MACE-MPA-0 (machine-learned potential) run on intermetallic Ta₂Mn₂Ir₃Rh [Fmmm] (remark: without LO-TO splitting) finished: highest optical phonon frequency at Γ = 230 1/cm
DFT-PBEsol run on Zr2VMn [R-3m] finished: bulk modulus K = 133 GPa
DFT-PBEsol run on ordered In₀.₅Al₀.₅P₀.₇₅As₀.₂₅ [R3m], uniaxial [0001] strain of +1% finished: lowest Γ-point phonon frequency excluding acoustic modes (imaginary reported as negative) = 41.42 1/cm
hybrid DFT (HSE06) run on intermetallic AuRh [P-6m2], at the lattice parameters of IrRh finished: net spin moment = 0.62 Bohr magnetons per atom
DFT (LDA) run on Ti3Ir2NiInAl2 [Amm2] finished: theoretical E_g = 0.00 eV
DFT-PBEsol run on lanthanum silver antimonide (LaAgSb) [P6₃/mmc] finished: bulk resistivity at room temperature = 93.3 μΩ-cm
DFT (r2SCAN) run on platinum palladium silicide (PtPdSi₄) [P4/mmm], under 5 GPa finished: lowest Γ-point phonon frequency excluding acoustic modes (imaginary reported as negative) = 87.55 1/cm
DFT (LDA) run on lithium titanium chloride (Li₂TiCl₆) [R-3] (remark: doubtful) finished: effective mass of electrons = 3.13 m₀
MS-B86bl run on LiSeO₃F [C2/m] (remark: doubtful) finished: harmonic average of the effective mass of holes over crystal directions = 7.009 m₀
DFT (LDA) run on ZrTaSeTe₃ [P3m1], +0.5% isotropic strain within the (0001) plane finished: average DOS within approximately ±0.2 eV of the Fermi level = 0.532 states/eV per atom
DFT-PBEsol run on MgScNO [P4/mmm], uniaxial [001] strain of -2.4% finished: cell volume per atom = 10.3 Å3/atom
r2SCAN-L run on KScO2 [P4/nmm] finished: cell volume per atom = 16.5 Å3/atom
DFT (r2SCAN) run on palladium nickel bromide (PdNiBr₆) [R-3] (remark: not the ground state) finished: lowest Γ-point phonon frequency excluding acoustic modes (imaginary reported as negative) = 52.03 1/cm
HSE06+D3 run on AsSeCl [P3m1] finished: a-axis length = 3.696 Å, unit cell dimension c = 6.154 Å, mass density = 4.318 g/cm³, average nearest-neighbor distance = 2.612 Å, minimum distance from Se to its nearest neighbors = 2.571 Å, maximum first-shell Se–neighbour separation r_max = 2.571 Å
hybrid DFT (HSE06) run on V2Mn [I4/mmm], -0.5% biaxial strain in the (110) plane finished: average DOS within approximately ±0.2 eV of the Fermi level = 0.364 states/eV per atom, average Fermi velocity = 5.859 10⁵ m/s, energy relative to the unstrained structure = 0.787 meV per atom, avg. in-plane stress (+ = tension) = -2.116 GPa
hybrid DFT (HSE06) run on gadolinium sesquioxide [R-3c] finished: ΔE_f = -3.50 eV per atom; vs experimental value: Gd2O3 (Ia-3): formation enthalpy -1819.6 kJ/mol, or -3.7718 eV/atom (298.15 K)
PET-OMat-S (machine-learned potential) run on CrMo4 [R-3m] finished: cell volume per atom = 15.0 Å3/atom
DFT (r2SCAN) run on Mg2CdZnTe4 [P-4m2], +3% biaxial strain in the (110) plane finished: strain perpendicular to the (110) plane = -3.996 %
DFT (r2SCAN) run on zinc-blende MgSe [F-43m], +3% biaxial strain in the (001) plane, other dimensions held finished: total (electronic + ionic) dielectric constant = 7.1
rVV10 run on K2YO6I [Fm-3m] finished: ΔE_f = -1.91 eV per atom
r2SCAN+D3(BJ) run on Zr2SnS5Te [P1] finished: mass density = 4.332 g/cm³, average nearest-neighbor distance = 2.572 Å, a-axis length = 6.435 Å, unit-cell edge length b = 6.510 Å, unit cell dimension c = 7.169 Å, ⟨d_NN⟩ (Zr site, 5-fold coordination) = 2.563 Å
SevenNet-0 (machine-learned potential) run on Ca₂InO₃F [P4/nmm] (remark: without LO-TO splitting) finished: highest optical phonon frequency at Γ = 662 1/cm
DFT-PBEsol run on Cd₂Gd₂NiPtGe₄ [C222] finished: average DOS within approximately ±0.4 eV of the Fermi level = 0.648 states/eV per atom, degree of spin polarisation around E_F = -57.69 %, arithmetic mean of the Voigt and Reuss shear moduli = 45.23 GPa, Young's modulus (Voigt–Reuss–Hill average) = 118.5 GPa, highest phonon frequency at q = 0 for the cell used in the calculation = 278.1 1/cm, highest spin moment of any atom = 6.970 Bohr magnetons
HLE16 run on BaZrN₂O₈ [P-3m1] (remark: doubtful) finished: harmonic average of the effective mass of holes over crystal directions = 3.435 m₀